## TaVNi (space group Cmcm)
r2SCAN meta-GGA results
remark: the magnetic order is undecided
net moment: 0.4 μB per atom

## BaIrGe3 (space group Cmmm)
r2SCAN meta-GGA results
shear modulus: 35 GPa
Young's modulus: 91 GPa

## Ra3Ge4Se (space group I4/mcm), no spin
r2SCAN meta-GGA results
volume: 34 Å³ per atom

## La2Sc2Sn2O (space group I4/mmm)
r2SCAN meta-GGA results
net moment: 0.3 μB per atom

## PtIn (space group P213)
r2SCAN meta-GGA results
shear modulus: 33 GPa
Young's modulus: 93 GPa

## indium monosulfide (space group I4/mmm)
the study of doping limits (r2SCAN, against HSE06's band edges) results
n-type doping limit below the conduction-band bottom: -0.47 eV
p-type doping limit above the valence-band top: 0.18 eV
lower doping limit: -0.47 eV

## Ta3Re2 (space group I4/mmm)
r2SCAN meta-GGA results
density: 18.39 g/cm³
cohesive energy: 8.25 eV/atom
states at Fermi level: 0.238 per eV per atom

## Pd5B2 (space group C2/c), (110) face
r2SCAN meta-GGA results
surface energy: 1.7 J/m²

## Si2As4Se (space group Pnma)
HSE06+D3 results
net moment: 0.0 μB per atom

## La2SiO3S2 (space group I4/m), (110) surface
r2SCAN meta-GGA results
surface energy: 0.8 J/m²

## Fe3GaB (space group R-3m)
r2SCAN meta-GGA results
largest atomic moment: 2.42 μB
magnetisation: 0.00 T
size of the spin polarisation at Fermi level: 0.00 %
lead of parallel spins over the best other order: -101 meV per magnetic atom

## CsTa2W7Si18C2N34 (space group Amm2)
r2SCAN meta-GGA results
shear modulus: 45 GPa
Young's modulus: 112 GPa

## MgRu4Os2Al2Si7 (space group P-1)
r2SCAN meta-GGA results
density: 7.82 g/cm³
energy above competing phases: -6 meV/atom
cohesive energy: 5.79 eV/atom

## Li4Ta4O9 (space group P-31m)
r2SCAN meta-GGA results
volume: 10 Å³ per atom

## MgMn5O6 (space group P21)
r2SCANh results
net moment: 0.0 μB per atom

## NbSbO5 (space group P-1), F on O's site
the study of a defect in HSE06 (with r2SCAN's lattice and size correction) results
dopant donor level below the conduction-band bottom, by HSE06: 0.61 eV
defect's acceptor level by HSE06, above the valence-band top: 3.63 eV
defect's deepest level by HSE06, from the nearer band edge: 0.61 eV

## Fe5CoGa2 (space group P4/mmm)
r2SCAN meta-GGA results
net moment: 1.8 μB per atom

## BeAs2O6 (space group P42/mnm)
r2SCAN meta-GGA results
bulk modulus: 224 GPa

## NaTaPd6 (space group P4/mmm)
r2SCAN meta-GGA results
shear modulus: 65 GPa
Young's modulus: 169 GPa

## LaAsTe (space group Pnma), (210) surface
r2SCAN+rVV10 results
surface energy: 0.8 J/m²

## La2BeGeO6 (space group Fm-3m)
r2SCAN meta-GGA results
bulk modulus: 201 GPa

## Hg2OCl (space group P-1)
r2SCAN+rVV10 results
density: 8.01 g/cm³
energy above competing phases: 52 meV/atom
cohesive energy: 1.96 eV/atom
measured: Hg2OCl (terlinguaite, C2/c): density 9.31 g/cm³ (X-ray)

## Au2Al3Pb (space group P4/nmm), (001) surface
RPBE results
adsorption energy of O by RPBE: 1.10 eV

## W2ReSi6 (space group Fmmm)
r2SCAN meta-GGA results
bulk modulus: 237 GPa